Calculated properties

Within r²SCAN+rVV10, triclinic C4H6CoN14 (P-1) is found to have an electron band mass of 12.00 mₑ.